DFT results

With r²SCAN, we obtain for Pb2HgSnTeSe3 [Pm, #6] (at 3 GPa) a lattice constant a of 7.490 Å, a lattice constant b of 4.217 Å, a lattice constant c of 7.457 Å, a density of 8.319 g/cm³, a mean distance to the nearest neighbour of 2.902 Å and a shortest distance from Te to its first shell of neighbours of 2.941 Å.